Calculations on the gas-phase reaction between TaI<sub>5</sub> and SiH<sub>3</sub> yielding TaI<sub>4</sub> and SiH<sub>3</sub>I by abstraction with r2SCAN-D4//ωB97X-D3(BJ) (remark: the same calculation in ωB97M-V missed its lab check on transition metals' reaction enthalpies; strong spin-orbit coupling is left out) yield a H(products) − H(reactants) at 298 K of -118.3 kJ/mol.
With ωB97M-V//ωB97X-D3(BJ), we obtain for the insertion reaction MoCl<sub>4</sub> + SiH<sub>2</sub> → Mo(SiH<sub>2</sub>Cl)Cl<sub>3</sub> in the gas phase (remark: this method missed its lab check on transition metals' reaction enthalpies) a H(products) − H(reactants) at 298 K of -238.5 kJ/mol, a Gibbs free energy of the products relative to the reactants at 100 °C and 1 bar of -185.2 kJ/mol, a Gibbs free energy of the products relative to the reactants at 200 °C and 1 bar of -170.2 kJ/mol, a Gibbs free energy of the products relative to the reactants at 300 °C and 1 bar of -155.2 kJ/mol and a Gibbs free energy of the products relative to the reactants at 400 °C and 1 bar of -140.2 kJ/mol.
With PW6B95-D3(BJ)//ωB97X-D3(BJ), we obtain for the gas-phase protolysis HfCl4 + N2H4 → Hf(NH2NH)Cl3 + HCl (remark: the same calculation in ωB97M-V missed its lab check on transition metals' reaction enthalpies) a H(products) − H(reactants) at 298 K of 21.2 kJ/mol.
Calculations on the gas-phase reaction Bi(OMe)3 + H2O → Bi(OH)(OMe)2 + MeOH with r2SCAN-D4//PBE0-D3(BJ) (remark: not checked against measurements) yield a molar enthalpy of reaction, Δ_rH_m, at 298 K of 1.1 kJ/mol.
Calculations on the gas-phase ligand exchange TiF4 + SiH2I2 → TiF3I + SiH2FI with PBE0-D3(BJ)//ωB97X-D3(BJ) (remark: not checked against measurements) yield a H(products) − H(reactants) at 298 K of -6.8 kJ/mol.
Calculations on the gas-phase abstraction Pt(CH3)2(cod) + OH → Pt(CH2)(CH3)(cod) + H2O (cod: 1,5-cyclooctadiene) with ωB97M-V//ωB97X-D3(BJ) (remark: this method missed its lab check on transition metals' reaction enthalpies) yield a H(products) − H(reactants) at 298 K of -84.7 kJ/mol, a Gibbs free energy of the products relative to the reactants at 100 °C and 1 bar of -89.6 kJ/mol, a Gibbs free energy of the products relative to the reactants at 200 °C and 1 bar of -91.0 kJ/mol, a Gibbs free energy of the products relative to the reactants at 300 °C and 1 bar of -92.5 kJ/mol and a Gibbs free energy of the products relative to the reactants at 400 °C and 1 bar of -94.0 kJ/mol.
Calculations on the gas-phase reaction Hf(CH3O)(MeCp)2(CH3) + Si(NH2)4 → Hf(NHSi(NH2)3)(CH3O)(MeCp)2 + CH4 (second reactant: a molecular model of an amino group; surface modeled: silicon nitride) with PBE0-D3(BJ)//ωB97X-D3(BJ) (remark: not checked against measurements) yield a H(products) − H(reactants) at 298 K of -99.8 kJ/mol.
With ωB97M-V//PBE0-D3(BJ), we obtain for the gas-phase reaction cyclo[C(CH(CH3)2)CH2CH2C(CH3)CHCH] → cyclo[C(CH(CH3)2)CHCH2C(CH3)CHCH] + H (remark: not checked against measurements) a 298 K enthalpy of reaction of 315.5 kJ/mol.
Calculations on the gas-phase reaction SiI3CH2CHCH2 → CH2CHCH2 + SiI3 with CCSD(T)//PBE0-D3(BJ) (remark: not checked against measurements; the program warned about an electronic state) yield a 298 K enthalpy of reaction of 293.9 kJ/mol.
Calculations on the metathesis reaction TiBr<sub>4</sub> + Al(C<sub>2</sub>H<sub>5</sub>)<sub>3</sub> → Ti(C<sub>2</sub>H<sub>5</sub>)Br<sub>3</sub> + Al(C<sub>2</sub>H<sub>5</sub>)<sub>2</sub>Br in the gas phase with ωB97M-V//ωB97X-D3(BJ) (remark: not checked against measurements) yield a H(products) − H(reactants) at 298 K of -39.7 kJ/mol, a Gibbs free energy of the products relative to the reactants at 100 °C and 1 bar of -49.0 kJ/mol, a Gibbs free energy of the products relative to the reactants at 200 °C and 1 bar of -51.9 kJ/mol, a Gibbs free energy of the products relative to the reactants at 300 °C and 1 bar of -54.9 kJ/mol and a Gibbs free energy of the products relative to the reactants at 400 °C and 1 bar of -58.0 kJ/mol.
With ωB97M-V//ωB97X-D3(BJ), we obtain for the metathesis reaction VOCl<sub>3</sub> + Zn(C<sub>2</sub>H<sub>5</sub>)<sub>2</sub> → VO(C<sub>2</sub>H<sub>5</sub>)Cl<sub>2</sub> + Zn(C<sub>2</sub>H<sub>5</sub>)Cl in the gas phase (remark: not checked against measurements) a H(products) − H(reactants) at 298 K of -68.1 kJ/mol, a Gibbs free energy of the products relative to the reactants at 100 °C and 1 bar of -71.5 kJ/mol, a Gibbs free energy of the products relative to the reactants at 200 °C and 1 bar of -72.5 kJ/mol, a Gibbs free energy of the products relative to the reactants at 300 °C and 1 bar of -73.5 kJ/mol and a Gibbs free energy of the products relative to the reactants at 400 °C and 1 bar of -74.6 kJ/mol.
With ωB97M(2)//PBE0-D3(BJ), we obtain for the gas-phase reaction Zr(CH3O)(MeCp)2(CH3) → Zr(HCHO)(MeCp)2 + CH4 (remark: not checked against measurements) a 298 K enthalpy of reaction of 80.4 kJ/mol.